DFT results

cubic WNi₇ (Fm3̄m, No. 225); OFR2; N(E) within ~0.2 eV of EF 0.980 states/eV per atom; spin polarization near EF -36.23 %; maximum site-projected spin moment 0.761 Bohr magnetons
tetragonal Fe₄CoPd₂Ni (I4/mmm, No. 139), +2.4% biaxial strain in the (001) plane, other dimensions held; HSE06; N(E) within ~0.2 eV of EF 0.349 states/eV per atom; spin polarization near EF -54.00 %; maximum site-projected spin moment 3.331 Bohr magnetons
Ca2NiAu3Ga4 (P-4m2), +1.2% biaxial strain in the (100) plane; r2SCAN; N(E) within ~0.2 eV of EF 0.440 states/eV per atom; average in-plane stress (tensile positive) 1.536 GPa
orthorhombic HfTi₃C₂N₂ (Pmmm, No. 47), -0.5% biaxial strain in the (001) plane; PBEsol; N(E) within ~0.2 eV of EF 0.276 states/eV per atom; strain-induced change in total energy 0.993 meV per atom; average in-plane stress (tensile positive) -3.098 GPa
NbPtIn (P-62m), on the lattice of ZrPtIn; LDA; N(E) within ~0.2 eV of EF 1.291 states/eV per atom
tetragonal Na₅CuN₂ (I4/mmm, No. 139), +0.5% uniaxial strain along [001]; mBEEF; N(E) within ~0.2 eV of EF 0.308 states/eV per atom; strain-induced change in total energy 0.067 meV per atom; longitudinal stress in uniaxial tension (+) or compression (−) 0.554 GPa
trigonal Mo₂IrO₆ (P3̄m1, No. 164); r2SCAN (remark: not the ground state); N(E) within ~0.2 eV of EF 0.161 states/eV per atom; spin polarization near EF -13.44 %; G_Hill 92.13 GPa; aggregate Young's modulus Y (VRH) 250.4 GPa; elastic tensor component C11 427.2 GPa; elastic tensor component C12 265.8 GPa
tetragonal TiNi₂Pt (P4/mmm, No. 123), +3% biaxial strain in the (001) plane; N12-SX (remark: doubtful: the average over energy may be far from the value at the Fermi level itself, and can even change the other way); N(E) within ~0.2 eV of EF 0.273 states/eV per atom
rhombohedral Fe₂Co₂In (R3̄m, No. 166); PBEsol+SOC; N(E) within ~0.2 eV of EF 0.624 states/eV per atom; maximum site-projected spin moment 2.563 Bohr magnetons; maximum absolute site-resolved orbital moment m_orb 0.071 Bohr magnetons
PuGa (I4/mmm); WC; N(E) within ~0.2 eV of EF 2.213 states/eV per atom; spin polarization near EF 80.44 %; maximum site-projected spin moment 4.901 Bohr magnetons
TiGe2 (P6222); OFR2; N(E) within ~0.2 eV of EF 0.458 states/eV per atom
monoclinic ScTaCoSi₂ (C2/m, No. 12), -1% biaxial strain in the (010) plane; PBEsol; N(E) within ~0.2 eV of EF 0.660 states/eV per atom; strain-induced change in total energy 2.708 meV per atom; average in-plane stress (tensile positive) -3.050 GPa